AM05 predicts that W2Al2SO7 [Imm2] (remark: doubtful: the cell and its end members may not have kept one structure) has an energy of mixing from WAlO4 and WAlS4 in the Cmmm structure of 196.6 meV/atom.